| Formula | Symmetry | System | Functional | Heat of formation [eV/atom] |
|---|---|---|---|---|
| Cd2 Mg1 N2 | I4/mmm | - | SevenNet-l3i5 (machine-learned potential) | 0.35 |
| Ag1 Cu1 S4 Ta2 | P3m1 | 1/1 SL | vdW-DF-cx | -0.98 |